DFT results

With HSE06, we obtain for Zr2PbN [P63/mmc] a calculated band gap of 0.00 eV.
Calculations on the (120) surface plane of wurtzite-derived CdGeN2 with r2SCAN+rVV10 yield a surface energy of 1.86 J/m².
With a learned potential, on slabs that it relaxed and DFT didn't, we obtain for MnPdGe [P-62m] (face: (1 1 0)) a mean surface energy of the equilibrium shape, from slabs that a learned potential relaxed and DFT didn't of 1.40 J/m², a share of the equilibrium shape on its main form of face, from slabs that a learned potential relaxed and DFT didn't of 50 %, a flatness of the equilibrium shape, from slabs that a learned potential relaxed and DFT didn't of 1.08, an elongation of the equilibrium shape, from slabs that a learned potential relaxed and DFT didn't of 1, a sphericity of the equilibrium shape, from slabs that a learned potential relaxed and DFT didn't of 0.96 and a share of the equilibrium shape on {110}, from slabs that a learned potential relaxed and DFT didn't of 13 %.
With r2SCAN, we obtain for the (121) surface plane of Hf3Cu4Ga4 [Immm] a work function of 4.50 eV.
With r2SCAN, we obtain for the (101) surface of RuRh4 [I4/m] a surface energy of 2.88 J/m².
With r2SCAN+rVV10, we obtain for the (10-14) surface of CaMgS2 [R-3m] a surface energy of 0.60 J/m².
With r2SCAN, we obtain for V_Fe⁰ in Fe7Ni5 [Cmmm] a change of the net moment by a vacancy of -2.69 μB.
Calculations on Cu_i in NaGaO2 [Pbca] with r2SCAN yield a binding energy of one added Cu atom of -3.30 eV, a volume that one added Cu atom takes up of 17.8 Å³ and a change of the cell's net moment with one Cu atom added of 0.00 μB.
With r2SCAN, we obtain for Cu4In [Imma] a density of 9.12 g/cm³, an energy above competing phases of 42 meV/atom, a cohesive energy of 3.58 eV/atom and a states at Fermi level of 0.30 per eV per atom.
With r2SCAN, we obtain for the (101) surface plane of Y2Ir2Cu [Immm] a work function of 2.99 eV.
With r2SCAN+rVV10, we obtain for chalcopyrite AgInS2 [I-42d] a density of 4.91 g/cm³, an energy above competing phases of -10 meV/atom and a cohesive energy of 3.55 eV/atom. Experimentally, AgInS2 (I-42d) has a density of 5 g/cm³ (chalcopyrite, low-temperature form).
With r2SCAN+rVV10, we obtain for Ni2MnGa [Fm-3m] a largest atomic moment of 3.63 μB, a magnetisation of 1.16 T, a size of the spin polarisation at Fermi level of 56 % and a lead of parallel spins over the best other order of 40 meV per magnetic atom. Measurements on it find an ordered moment of 2.27 μB (for Mn, 230 K, Mn on Mn site) and a saturation magnetisation of 0.603 T (Heusler, 290 K).
Calculations on Cs2ZrTe3O12 [R-3m] with r2SCAN+rVV10 yield a shear modulus of 86 GPa and a Young's modulus of 210 GPa.
With the study of a defect in HSE06 (with r2SCAN's lattice and size correction), we obtain for I_Sb in Al2BiSb [I-42d] a defect's donor level by HSE06, below the conduction-band bottom of 0.18 eV and a defect's deepest level by HSE06, from the nearer band edge of 0.18 eV.
Calculations on the (110) surface plane of NbV [Pm-3m] with r2SCAN yield a surface energy of 2.25 J/m².
With r2SCAN+rVV10, we obtain for MgCd2S3 [Cmc21] a shear modulus of 17 GPa and a Young's modulus of 47 GPa.